{"compound": "Pca2_1 ZrO2 (010) slab in vacuum (8 cation layers)", "system": "polarization axis c, lattice free to relax in plane, areas based on the as-cleaved geometry, adsorbate-free", "method": "r²SCAN+rVV10", "remark": "this method missed its lab check", "cation layer 1–2 spacing change vs. bulk (layer 1 at surface, avg. of both sides) [%]": -3.6, "cation layer 2–3 spacing change vs. bulk (layer 1 at surface, avg. of both sides) [%]": 0.3, "cation layer 3–4 spacing change vs. bulk (layer 1 at surface, avg. of both sides) [%]": -0.5, "cation layer 4–5 spacing change vs. bulk (layer 1 at surface, avg. of both sides) [%]": 0.0}
{"compound": "freestanding (111)-oriented cubic fluorite CeO2 (Fm-3m) film 5 cation layers thick", "system": "H2O uptake: 3 per 51 Å² per face", "method": "r²SCAN+rVV10", "remark": "not checked against measurements; sensitive to the arrangement of H", "cation interlayer relaxation Δd_1,2 vs. bulk (counted from the higher-E_vac surface) [%]": -0.2, "cation interlayer relaxation Δd_2,3 vs. bulk (counted from the higher-E_vac surface) [%]": 0.1, "cation interlayer relaxation Δd_3,4 vs. bulk (counted from the higher-E_vac surface) [%]": 0.1, "cation interlayer relaxation Δd_4,5 vs. bulk (counted from the higher-E_vac surface) [%]": -0.3}
{"compound": "free-standing (101) slab of tetragonal (P42/nmc) Hf0.5Zr0.5O2 with 5 cation layers", "system": "clean film at a biaxial strain of -1.5%, Hf planes alternating with Zr planes, indexed to a 3.6 × 3.6 × 5.2 Å bulk cell", "method": "r²SCAN+rVV10", "remark": "this method missed its lab check", "relaxation of the metal-layer spacing d_1,2 compared with the bulk crystal (first layer on the positive side of the polarization) [%]": -3.1, "relaxation of the metal-layer spacing d_2,3 compared with the bulk crystal (first layer on the positive side of the polarization) [%]": -1.2, "relaxation of the metal-layer spacing d_3,4 compared with the bulk crystal (first layer on the positive side of the polarization) [%]": -1.2, "relaxation of the metal-layer spacing d_4,5 compared with the bulk crystal (first layer on the positive side of the polarization) [%]": -2.9}
{"compound": "Pca2_1 HfO2 (100) slab in vacuum (6 cation layers)", "system": "ε_biaxial = -1.5%, bare slab, polar axis ∥ [001]", "method": "r²SCAN+rVV10", "remark": "this method missed its lab check", "cation layer 1–2 spacing change vs. bulk (layer 1 at surface, avg. of both sides) [%]": 1.6, "cation layer 2–3 spacing change vs. bulk (layer 1 at surface, avg. of both sides) [%]": 0.8, "cation layer 3–4 spacing change vs. bulk (layer 1 at surface, avg. of both sides) [%]": 0.6}
{"compound": "unsupported (100) slab of rutile SnO2 (space group P42/mnm) containing 6 cation layers", "system": "before adsorption", "method": "r²SCAN+rVV10", "remark": "this method missed its lab check", "cation layer 1–2 spacing change vs. bulk (layer 1 at surface, avg. of both sides) [%]": 1.2, "cation layer 2–3 spacing change vs. bulk (layer 1 at surface, avg. of both sides) [%]": 0.3, "cation layer 3–4 spacing change vs. bulk (layer 1 at surface, avg. of both sides) [%]": 0.3}
{"compound": "unsupported (100) thin film of brookite-phase TiO2 with 3 cation layers", "system": "indexed with a = 9.2 Å, b = 5.4 Å, c = 5.1 Å, no adsorbates", "method": "r²SCAN+rVV10", "remark": "this method missed its lab check", "cation interlayer relaxation Δd_1,2 vs. bulk (counted from the higher-E_vac surface) [%]": -0.8, "cation interlayer relaxation Δd_2,3 vs. bulk (counted from the higher-E_vac surface) [%]": -4.9}
{"compound": "a free-standing (0001) film of 6 cation layers cut from wurtzite (P63mc) AlN", "system": "2×2 cell, with 4 × (F⁻ added on the positive face and H⁺ added on the negative face) per 33 Å² cell", "method": "r²SCAN+rVV10", "remark": "not checked against measurements", "relaxation of the metal-layer spacing d_1,2 compared with the bulk crystal (first layer on the positive side of the polarization) [%]": 4.7, "relaxation of the metal-layer spacing d_2,3 compared with the bulk crystal (first layer on the positive side of the polarization) [%]": 1.5, "relaxation of the metal-layer spacing d_3,4 compared with the bulk crystal (first layer on the positive side of the polarization) [%]": 1.5, "relaxation of the metal-layer spacing d_4,5 compared with the bulk crystal (first layer on the positive side of the polarization) [%]": 1.4, "relaxation of the metal-layer spacing d_5,6 compared with the bulk crystal (first layer on the positive side of the polarization) [%]": 1.8}
{"compound": "cubic MgO (210) slab model (rock salt, Fm-3m, 11 cation layers, no substrate)", "system": "before adsorption", "method": "r²SCAN+rVV10", "remark": "this method missed its lab check", "cation layer 1–2 spacing change vs. bulk (layer 1 at surface, avg. of both sides) [%]": 2.0, "cation layer 2–3 spacing change vs. bulk (layer 1 at surface, avg. of both sides) [%]": -21.6, "cation layer 3–4 spacing change vs. bulk (layer 1 at surface, avg. of both sides) [%]": 15.4, "cation layer 4–5 spacing change vs. bulk (layer 1 at surface, avg. of both sides) [%]": -2.9, "cation layer 5–6 spacing change vs. bulk (layer 1 at surface, avg. of both sides) [%]": -0.1}